DFT results

P63/mmc CaIn2P2(0001) on Fd-3m Si(110), fit 4 was studied in r2SCAN+rVV10, where its ideal work of separation (W$_{sep}$) equals 2.13 J/m², its d$_{min}$ (film–substrate) equals 2.57 Å and its interfacial dipole equals -0.386 eV.
a Pt (111)/PtSi (011) stack, lattice match 2 was studied in r2SCAN+rVV10, where its ideal work of separation (W$_{sep}$) equals 3.55 J/m², its d$_{min}$ (film–substrate) equals 2.23 Å and its work function of Pt minus that of PtSi equals 0.867 eV.
Within r2SCAN+rVV10, a VP (10$\bar{1}$0)/LiO (10$\bar{1}$2) stack (remark: this method failed a lab check: work of separation) is found to have an ideal work of separation (W$_{sep}$) of 2.82 J/m².
Within r2SCAN+rVV10, an AlF$_{3}$ (01$\bar{1}$2)/cubic ZrO$_{2}$ (110) stack is found to have an ideal work of separation (W$_{sep}$) of 0.546 J/m², a d$_{min}$ (film–substrate) of 2.23 Å and an interfacial dipole of -0.572 eV.
Within r2SCAN+rVV10, an AlN (11$\bar{2}$0)/Cs$_{2}$TeCl$_{6}$ (100) stack is found to have an ideal work of separation (W$_{sep}$) of 0.293 J/m², a d$_{min}$ (film–substrate) of 2.36 Å and an interfacial dipole of 2.06 eV.
a MgSe$_{2}$ (100)/TiO$_{2}$ (100) [P4$_{2}$/mnm] stack was studied in r2SCAN+rVV10, where its ideal work of separation (W$_{sep}$) equals 0.834 J/m², its d$_{min}$ (film–substrate) equals 2.06 Å and its interfacial dipole equals -0.0457 eV.
Within r2SCAN+rVV10, a BaI$_{2}$ (100)/ZnO (11$\bar{2}$0) stack is found to have an ideal work of separation (W$_{sep}$) of 0.522 J/m², a d$_{min}$ (film–substrate) of 2.66 Å and an interfacial dipole of 0.492 eV.
Within r2SCAN+rVV10, a Ta (110)/tetragonal HfO$_{2}$ (101) stack, lattice match 2 (remark: this method failed a lab check: work of separation) is found to have an ideal work of separation (W$_{sep}$) of 2.30 J/m².